DFT results

Formula; Space group; System; Functional; Remark; Result
monoclinic HfO2; P21/c; Ca on Hf's site next to Ta on Hf's site, in its lowest form at each charge; DD-r²SCAN; not checked against measurements; "algebraically smallest eigenvalue of Pij, the elastic dipole tensor, in the -1 charge state with EF at the valence-band edge (positive if the crystal expands) 2.5 eV; elastic dipole P_mid (intermediate eigenvalue, positive for outward expansion of the crystal), charge -1, EF = VBM 4.3 eV; elastic dipole tensor, max. principal value (q = -1, EF at VBM, > 0 for expansion) 9.9 eV"
beta-gallium sesquioxide; C2/m; defect pair of Li at the Ga position and Fe at the Ga position, minimum-energy configuration at every charge state; HSE06; "the supercell may bias an open shell's anisotropy; not checked against measurements"; "algebraically smallest eigenvalue of Pij, the elastic dipole tensor, in the -2 charge state with EF at the valence-band edge (positive if the crystal expands) 5.8 eV; elastic dipole P_mid (intermediate eigenvalue, positive for outward expansion of the crystal), charge -2, EF = VBM 6.1 eV; elastic dipole tensor, max. principal value (q = -2, EF at VBM, > 0 for expansion) 7.0 eV"